Crystal & Symmetry & Case & Functional & Remark & Result \\
\hline
Ca$_5$CuO$_6$ (111) & No. 12 & Ca$_2$O$_2$ termination above CaCuO$_2$ & r²SCAN & - & atom-projected moment m of the Cu atoms closest to the surface 0.61 μB \\
AgMg$_2$InS$_4$ & No. 121 & Ce-for-Ag substitution & HSE06 & further charges may be stable & (2+/+) double donor level above the valence band 2.53 eV; (2+/+) double donor level below the conduction band 0.29 eV \\
Ti$_3$GeN (010) & No. 63 & Ge termination above 2 Ti & r²SCAN & - & E$_{vac}$ − E$_F$ 4.81 eV \\
monoclinic RbTaO$_3$ & - & vacant O site, Wyckoff site 4i, x = 0.12, y = 0, z = 0.45 & r2SCAN with HSE06 band edges & - & (2+/+) double donor level above the valence band 3.73 eV; (2+/+) double donor level below the conduction band 1.40 eV; (+/0) donor level above the valence band 4.07 eV; (+/0) donor level below the conduction band 1.07 eV \\
Ca$_5$Ga$_6$O$_{14}$ & No. 36 & La-for-Ca substitution, Wyckoff 4a (0, 0.03, 0), at the chemical potential limit that most favors the defect & r2SCAN with HSE06 band edges & - & energy of formation for net charge +1 with the electron chemical potential at the VBM -3.82 eV; energy of formation for net charge -1 with the electron chemical potential at the VBM 5.45 eV \\
TiAl$_3$ & No. 139 & dilute solid solution of gold & r²SCAN & it replaces Al & E$_{sol}$ at the solubility limit 0.16 eV; solute-induced volume change 1.9 Å³ per solute atom \\
HfFeGa$_5$ (100) & No. 123 & 3 Ga termination above HfFeGa$_2$ and, on the other side, HfFeGa$_2$ termination above 3 Ga & r²SCAN & - & mean surface energy γ 1.16 J/m²; mean tensile surface stress averaged over in-plane directions 2.4 N/m \\
rhombohedral LaFeO$_3$ (11$\bar{2}$0) & - & 2 O termination above O, from the bulk band edges & r2SCAN+U & - & electron affinity χ 3.16 eV \\
Ca$_3$AlP$_3$ & No. 62 & vacant Al site, Δμ at the growth limit of lowest defect ΔH$_f$ & r2SCAN with HSE06 band edges & further charges may be stable & energy of formation for net charge -3 with the electron chemical potential at the VBM 4.70 eV \\
Ba$_2$SiSe$_4$ & No. 11 & Br-for-Se substitution, 2e (0.64, 0.25, 0.95) & HSE06 & further charges may be stable & (+/−) transition level above the valence band 2.01 eV; (+/−) transition level below the conduction band 1.24 eV \\
Sr$_2$Cu$_2$S$_3$ (001) & No. 12 & S termination above Cu, from the bulk band edges & r²SCAN & - & electron affinity χ 3.07 eV \\
ordered Cd$_{0.5}$Zn$_{0.5}$S (30$\bar{1}$) & No. 8 & S termination above Cd$_2$Zn$_2$S$_3$, from the bulk band edges & r²SCAN & - & ionization potential (IP) 6.24 eV \\
columbite-type MgNb$_2$O$_6$ & - & - & r²SCAN & - & shortest Nb–O bond length 1.80 Å; shortest Mg–O bond length 2.07 Å \\
Mn(OH)Cl & Pnma & (101) surface, ending in Cl over Cl and H & r2SCAN+U+rVV10 & - & surface energy 0.52 J/m² \\
α-Al$_2$O$_3$ & No. 167 & vacant O site next to an Y-for-Al substitution & r²SCAN & a lower state of Y_Al–v_O(+3) may be missing & binding energy (positive means attraction) for Y$_\text{Al}^{+}$ + Va$_\text{O}^{2+}$ → (Y$_\text{Al}$-Va$_\text{O}$)$^{3+}$ 0.70 eV \\
Ge4IrLa2Rh3 & P-4m2, no. 115 & (100)-oriented surface, LaRhIrGe2-terminated, with LaRh2Ge2 beneath and, on the other side, LaRh2Ge2-terminated, with LaRhIrGe2 beneath & r²SCAN & - & mean surface energy γ 1.48 J/m²; mean tensile surface stress averaged over in-plane directions 1.7 N/m \\